Computed values

(001) TiRhPtIn surface (I-4m2, No. 119), terminated by RhPt over TiIn by r2SCAN meta-GGA -> work function 4.61 eV
Cu3Si (I4/mmm), (001) surface, ending in CuSi over 2 Cu by r2SCAN meta-GGA -> work function 4.85 eV
(001) Ba3Ag4Bi4 surface (Immm, No. 71), terminated by half a layer of BaBi2 over Ba by r²SCAN+rVV10 -> work function 4.13 eV
(001) BaPt2Sn2 surface (P21/m, No. 11), terminated by Pt over 2 Sn by r2SCAN meta-GGA -> work function 4.93 eV
(100) Ca2Au surface (Pnma, No. 62), terminated by Ca over Ca by r2SCAN meta-GGA -> work function 2.68 eV
(10-11) Y2Co3Ni surface (R-3m, No. 166), terminated by Y over Co2Ni by r2SCAN meta-GGA -> work function 2.48 eV
(101) La3Ni2P2N3 surface (I4/mmm, No. 139), terminated by La over N and La by r2SCAN meta-GGA -> work function 2.20 eV
ullmannite (NiSbS), (210) surface, terminated by 2 S over Ni by r2SCAN meta-GGA -> work function 4.89 eV